amorphous Zr2Al2O7, reaction Zr-O + NH3 → Zr-NH2 + H-O of one molecule with one Zr-O bond, at one 2.17 Å bond picked for a low transition state, with the attacked Zr bonded to 7 O, and the leaving O to 1 Al and 2 Zr at angles of 99° and 138° to the bond / r2SCAN on r2SCAN+rVV10 geometries (remark: not checked against measurements; a learned potential made the glass; the search is unsure in glasses with a metal) / energy of the molecule beside the bond before it reacts (relative to the free gas and the empty glass): 0.10 eV